At the LDA level, Al$_2$MoW$_4$ (space group R$\bar{3}$m, #166) (remark: doubtful: it includes the strain energy of another functional's geometry) shows a mixing energy relative to Al$_2$W$_5$ and Al$_2$Mo$_5$ in the R$\bar{3}$m structure of -24.00 meV/atom.